PBEsol on r2SCAN+rVV10 geometries run on vacuum-separated ZrO₂ (111) slab containing 6 cation layers and constructed from the monoclinic structure (space group P21/c), bare, doped with 1 Sr for Zr and 1 O vacancy per 49 Å² cell, dopants in the second cation layer (remark: the same calculation in r2SCAN+rVV10 missed its lab check; includes a lasting rearrangement of the host) finished: energy of segregation from the centre of the film (negative if favourable) = -1.093 eV per Sr